According to optB88-vdW//r²SCAN+rVV10, the reaction TaCl5 → TaCl4* + Cl* at a full inhibitor layer of aniline (bound by aniline → C6H6N* + ½ H2; 2.7 per nm²), less one molecule per cell, on bare W(110) slab (1.48 nm² cell) (remark: not checked against measurements) has an apparent activation energy relative to the separated reactants of -2.69 eV, an E_a from the adsorbed state of 0.60 eV and a ΔE, separated reactants → adsorbed products of -2.66 eV.
At the rev-vdW-DF2//r²SCAN+rVV10 level, the reaction HfCp(NMe2)3 → C11H22HfN3* + H* (by C-H scission; HfCp(NMe2)3 = (cyclopentadienyl)tris(dimethylamido)hafnium) at a full inhibitor layer of octylphosphonic acid (bound by OctPO3H2 → PC8H18O3* + ½ H2; 5.7 per nm²) on bare Ru(0001) slab (1.57 nm² cell) (remark: not checked against measurements; a structure isn't fully relaxed; a surface atom is drawn up, over an unknown barrier; from a constrained structure, not a true saddle) shows an apparent activation energy relative to the separated reactants of 8.65 eV, an E_a from the adsorbed state of 9.08 eV and a transition-state destabilization by the inhibitor (positive if raised), inhibited minus uninhibited surface at their respective best sites of 10.98 eV.
At the r²SCAN+rVV10 level, the reaction Ru(tmm)(CO)3 → Ru(tmm)(CO)2* + CO* (Ru(tmm)(CO)3 = tricarbonyl(trimethylenemethane)ruthenium) at a full inhibitor layer of CF3C2H4SH (bound by CF3C2H4SH → C3H4SF3* + ½ H2; 5.6 per nm²) on bare TiN(100) (1.78 nm² cell) (remark: not checked against measurements; from a constrained structure, not a true saddle) shows an apparent activation energy relative to the separated reactants of 8.09 eV, an E_a from the adsorbed state of 8.38 eV and a transition-state destabilization by the inhibitor (positive if raised), inhibited minus uninhibited surface at their respective best sites of 8.86 eV.
At the optB88-vdW//r²SCAN+rVV10 level, the reaction [C4H9S]* + HfCpCl3 → Cl* + [C4H9S]Hf(C5H5)Cl2 (HfCpCl3 = trichloro(cyclopentadienyl)hafnium) at a full inhibitor layer of butanethiol (bound by BuSH + OH* → C4H9S* + H2O; 3.3 per nm²) on amorphous HfO₂ surface with an OH density of 6.7 nm⁻² (1.19 nm² cell) (remark: not checked against measurements; from a constrained structure, not a true saddle; one patch of a glass that a learned potential made; the constraint may raise the top; the products lie above the transition state) shows an apparent activation energy relative to the separated reactants of -0.34 eV.